Simulation summary

According to HSE06-D3//r2SCAN+rVV10, Mo(CO)₆ on an a-SiO₂ surface with an OH density of 4.1 nm⁻² (0.69 intact molecules per nm²) (remark: the same calculation in r2SCAN+rVV10 missed its lab check; one small patch, and a learned potential made the glass; the surface is metastable, as it has a lower form) has an adsorption energy (negative if bound) of -0.89 eV.